First-principles data

Rb4NbO4 (No. 12)
functional: MACE-MPA-0 (machine-learned potential)
volume: 24 Å³ per atom